r2SCAN on HSE06 geometries predicts that vanadium substituting for boron in cubic BN (charge +1, spin 1/2, about D2d symmetry, nucleus: B with 4 N at 1.54 to 1.57 Å, 2.62 Å from the atom with the most spin, mean of 4 alike) has a ¹¹B nuclear quadrupole coupling eQV_zz/h of 0.60 MHz and a spin density integrated over the atom's Voronoi cell of 0.000 electrons.

r2SCAN + T-matrix and Boltzmann transport predicts that the Ag_Ge defect in zinc-blende GeSi (ordered model, charge -1, no free-carrier scattering, 1e20 defects/cm³, 300 K, relaxation-time approximation) (remark: this method missed its lab check on dopants that give free carriers; rough, as its electronic state depends on the k-points; the real, disordered material conducts heat much less well; sensitive to a small gap between the defect's levels) has a phonon frequency at 50% cumulative lattice thermal conductivity of 1.4 THz and a phonon mean free path Λ corresponding to a normalized cumulative thermal conductivity of 50% of 160 nm.

PBEsol on rescaled r2SCAN geometries predicts that an unsupported 1.18-nm-thick nanosheet with (100) faces, made of ScAl (Pm-3m) (7 atomic layers, both faces Al-terminated) has a density of states at the Fermi level of 0.349 states/(eV atom).

r2SCAN ΔSCF on r2SCAN+rVV10 geometries predicts that an N atom (in C7H14HfN3; bonded to 2 C and Hf; accepting an H bond from O) of the adsorbed product of the step O-Hf(C5H5)(NMe2)2* + N2H4 → O-Hf(C5H5)(NMe2)(NHNH2)* + HNMe2 (earlier: HfCp(NMe2)3 binds at O-H and loses NMe2 as HNMe2) on α-cristobalite SiO2(101) with 4.9 Q³ silanols/nm² (coverage 0.61 per nm²) (remark: not checked against measurements; the product may have lower forms) has a N 1s binding-energy shift relative to gas-phase HfCp(NMe2)3 (N bonded to 2 C and Hf), averaged over 3 atoms of this kind of 0.69 eV, an initial-state contribution to the N 1s core-level binding-energy shift relative to N bonded to 2 C and Hf in gaseous HfCp(NMe2)3, averaged over 3 such atoms of 1.19 eV and a final-state effect in the N 1s core-level binding energy shift with respect to N coordinated to 2 C and Hf in gas-phase (C5H5)Hf(NMe2)3, averaged over 3 such atoms of -0.50 eV.

RPBE gives C diffusion along the Σ7(321)[-111] STGB in fcc Cu (remark: the same calculation in r2SCAN missed its lab check) a relative energy of substitutional C, referenced to the most stable C state there of 0.29 eV and an interstitial C energy relative to the most stable C site there of 0.00 eV.

r2SCAN+rVV10 predicts that a shorted capacitor of polar (Pca21) ZrO2 (001) between Ti-ended TiN(111) electrodes (8 cation planes thick, rock-salt TiN strained to fit the film, abrupt single-domain model, polarization counted from cubic fluorite, with 1/2 O added for each outermost cation at its top interface, polarized toward the top interface) (remark: not checked against measurements) has a bulk-normalized out-of-plane polarization at the film's midplane of 89 %.

DD-r2SCAN gives O on As's site next to Si on Al's site in zinc-blende AlAs (F-43m) (in its lowest form at each charge) (remark: not checked against measurements) an algebraically smallest eigenvalue of P_ij, the elastic dipole tensor, in the +1 charge state with E_F at the valence-band edge (positive if the crystal expands) of -17.6 eV, an intermediate principal component of the defect elastic dipole in charge state +1, Fermi energy at the valence-band maximum, positive for a defect that expands the host of -17.6 eV and a highest elastic dipole principal value for the defect with charge +1, Fermi level at the top of the valence band (expansion positive) of 0.7 eV.

DFT (r2SCAN) gives Al substituted for Si at the (211) twin boundary of C11b-type WSi2 (one solute atom per 0.85 nm²) (remark: not checked against measurements) a free surface segregation energy E_seg (bulk WSi2 substitutional reference, solute not moved from its as-cleaved site, exothermic negative) of 0.21 eV.